Computed values

C substituting for N (next to 4 Sc and 2 Y) in Y2Sc3InN6 [P2/m] (1 in 12) was studied in DFT-PBEsol, where its ΔE_sub equals 3.95 eV.

Within DFT-PBEsol, the neutral Ni vacancy (site 5 of 7) in CoPdNi14 [Amm2] (vs. pure elements, 48 atoms/cell) is found to have an E_form of 1.44 eV.

a (010)-oriented K2LiInAs2 surface [Cmce] (slab thickness = 7.8 Å) was studied in TM (remark: doubtful: it includes the strain energy of another functional's geometry), where its surface energy per unit area equals 0.19 J/m².

Within DFT-PBEsol, In substituting for Ca in CaCu2O3 [Pmmn] (1 in 8) is found to have a ΔE_sub of 3.21 eV.

Within DFT (LDA), a 2D sheet of CrGaSe3 [Cmc21] (N = 2 layers) is found to have an E_vac − E_CBM of 5.13 eV.

Within PET-OMat-S (machine-learned potential), a Pb-on-Ga substitution (site 4 of 7) in Ga7N3P4 [Cm] (substitution level 1/21) is found to have a ΔE_sub of 2.63 eV.

A neutral As vacancy in Al3AsSb2 [I-4m2] (54-atom cell, from the pure elements) was studied in MACE-MPA-0 (machine-learned potential), where its E_form equals 3.27 eV.

Within HISS, a (100)-oriented BeAg2SnS4 surface [I-4] (slab thickness = 8.4 Å) is found to have a computed bandgap of 2.75 eV.

Within DFT-r2SCAN, the (11-20) surface of SrHgPb [P63mc] (10.0 Å film) is found to have a surface energy per unit area of 0.63 J/m².

TiPdCuIn [F-43m] was studied in DFT (LDA), where its density of electronic states g(E) within roughly 0.2 eV on either side of the Fermi level equals 0.515 states/eV per atom and its ⟨vF⟩ equals 3.274 10⁵ m/s.

Within WC, a thin film exposing the (110) face of LaYRuCu (film thickness ~7 Å) is found to have a density of electronic states g(E) within roughly 0.2 eV on either side of the Fermi level of 0.702 states/eV per atom.

a (110)-oriented LaAu2 surface [Imma] (slab thickness = 3.9 Å) was studied in DFT-PBEsol, where its density of electronic states g(E) within roughly 0.2 eV on either side of the Fermi level equals 0.737 states/eV per atom.

Within DFT-r2SCAN, RbC3O3 [C2/m] is found to have a photon energy at which the absorption coefficient reaches 10 μm⁻¹ of 1.269 eV, a R(589 nm) of 47.36 %, an optical constant n at 589 nm of 0.873, an optical extinction coefficient at a wavelength of 589 nm of 1.768, an optical constant n at 193 nm of 1.314 and an optical extinction coefficient at a wavelength of 193 nm of 0.026.

A neutral Ru-on-In antisite in Nb2Ru3In [P4/mmm] (24-atom cell, from the pure elements) was studied in DFT-r2SCAN, where its E_form equals 2.00 eV.

A Pb-on-Al substitution (site 1 of 5) in Al5PSb4 [R3m] (substitution level 1/20) was studied in DFT-HSE06, where its computed energy gap between occupied and unoccupied states equals 0.000 eV.

a (100)-oriented BaRhB surface [P4/nmm] (slab thickness = 9.7 Å) was studied in DFT-HSE06 (remark: doubtful), where its density of electronic states g(E) within roughly 0.2 eV on either side of the Fermi level equals 0.468 states/eV per atom.

Within r²SCAN+rVV10, a 2D sheet of FeNb2S6 [C2/m] (1 ML) is found to have an E_vac − EF of 5.58 eV.

Within PBEsol+DMFT, the neutral Nb vacancy (site 1 of 2) in PtTiNb2S8 [P3m1] (cell size N_atoms = 36) is found to have a max. long-lived d moment (PM state) of 0.168 μ_B and a largest equal-time local magnetic moment of any d shell of 1.671 μ_B.

Within DFT-r2SCAN, S substituting for Te (site 2 of 5) in In7Te10 [R32] (1 in 20) is found to have a unit cell dimension a of 15.23 Å, a c-axis lattice parameter of 19.13 Å, a mean distance between the dopant and its 2 nearest neighbours of 2.431 Å and a volume change per atom of -1.284 %.

A neutral Co-on-Sb antisite (next to 2 Co) in Co3AuSb12 [R-3] (32-atom cell, from the pure elements) was studied in MS-B86bl (remark: doubtful: it includes the strain energy of another functional's geometry), where its E_form equals 1.80 eV.

The (001) surface of Co6Cu [C2/m] (14.7 Å film) was studied in DFT-HSE06, where its density of electronic states g(E) within roughly 0.2 eV on either side of the Fermi level equals 0.263 states/eV per atom, its near-EF spin polarization equals -20.42 % and its maximum spin magnetic moment on a single atom equals 2.187 μ_B.

MgHfCuZn [F-43m] was studied in DFT-HSE06 (remark: doubtful: it includes the strain energy of another functional's geometry), where its E_f equals -0.13 eV/atom.

The neutral As self-interstitial in MnTi3C2As2 [P3m1] (cell size N_atoms = 32) was studied in DFT-r2SCAN, where its maximum atomic displacement in the host lattice equals 0.592 Å.

A Bi-on-Ge substitution (site 1 of 2) in Ag4CdGe2S7 [Cc] (substitution level 1/4) was studied in DFT-HSE06 (remark: doubtful: it includes the strain energy of another functional's geometry), where its ΔE_sub equals 1.86 eV.

Within r²SCAN+SOC, neutral antisite Hg on the Te sublattice (next to 2 Cd and 2 Hg) in Cd4HgS3Te2 [Cm] (vs. pure elements, 30 atoms/cell) (remark: doubtful: it includes the strain energy of another functional's geometry) is found to have an E_form of 1.87 eV.

a (001)-oriented Zr4N5 surface [C2/m] (slab thickness = 20.4 Å) was studied in rMS-RPBEl (remark: doubtful: it includes the strain energy of another functional's geometry), where its surface energy per unit area equals 1.16 J/m².

Within DFT-r2SCAN, a neutral Ge-on-Au antisite (site 4 of 7) in Au14CuGe [Amm2] (32-atom cell, from the pure elements) is found to have an E_form of 0.47 eV.

The neutral Se vacancy (site 6 of 6) in beta-KP2BiSe6 (vs. pure elements, 40 atoms/cell) was studied in MS1 (remark: doubtful: it includes the strain energy of another functional's geometry), where its E_form equals 0.86 eV.

Within r²SCAN+SOC, a (110)-oriented Ta4WRu surface [P4/mmm] (slab thickness = 6.8 Å) is found to have a computed bandgap of 0.00 eV.

Within PBEsol+DMFT, a Zn-on-Fe substitution in HfFe6Ge4Si2 [P6/mmm] (substitution level 1/18) is found to have a max. long-lived d moment (PM state) of 1.271 μ_B and a largest equal-time local magnetic moment of any d shell of 2.023 μ_B.

ScAgZnAl [F-43m] was studied in SevenNet-0 (machine-learned potential) (remark: without LO-TO splitting), where its maximum zone-center phonon frequency (no LO-TO splitting) equals 194 1/cm.

a (010)-oriented Ru3Pt2Ni surface [Cm] (slab thickness = 6.8 Å) was studied in HSE03, where its density of electronic states g(E) within roughly 0.2 eV on either side of the Fermi level equals 0.616 states/eV per atom, its near-EF spin polarization equals 11.38 % and its maximum spin magnetic moment on a single atom equals 1.756 μ_B.